Calculated properties

the fcc Rh(001) / 6.9 Cl atoms per nm² / fcc Rh(001) junction, listed from the bottom up, close-packed rows parallel | DFT (PBEsol) (remark: the same calculation in r2SCAN missed its lab check; an idealized interface; the parted faces rebuild) | smallest work of separation among the possible fracture planes 1.78 J/m2
body-centred cubic W(110) / S / body-centred cubic W(110) stack with S at 7 × 10¹⁴ cm⁻², listed from the bottom up, close-packed rows parallel | RPBE (remark: the same calculation in r2SCAN missed its lab check; an idealized interface; the parted faces rebuild) | smallest work of separation among the possible fracture planes 2.65 J/m2
[1-10] symmetric tilt grain boundary Σ67(337) in FCC Ag | RPBE (remark: not checked against measurements; a lower structure may exist; the work of separation may be too high; may not be converged; may depend on the cell's size) | work of separation into two free surfaces 1.01 J/m2
bcc Ta Σ33(554)[1-10] STGB | RPBE (remark: not checked against measurements) | work of separation into two free surfaces 3.70 J/m2
Σ3 (771)//(113) asymmetric [1-10] tilt boundary of a rock-salt TiN bicrystal | DFT (PBEsol) (remark: not checked against measurements; the cut leaves faces that lie above the crystal's plain ones) | work of separation into two free surfaces 4.57 J/m2
hcp-Os symmetric tilt GB, GB plane (20-23), tilt axis [1-210] | DFT (PBEsol) (remark: not checked against measurements) | work of separation into two free surfaces 5.96 J/m2
the hcp Ru(10-10) / 3.5 O atoms per nm² / hcp Ru(10-10) junction, listed from the bottom up, close-packed rows parallel | RPBE (remark: the same calculation in r2SCAN missed its lab check; an idealized interface) | smallest work of separation among the possible fracture planes 4.02 J/m2
Σ79 (11 1 6)[11-2] symmetric tilt grain boundary in bcc Mo | DFT (PBEsol) (remark: not checked against measurements) | work of separation into two free surfaces 4.67 J/m2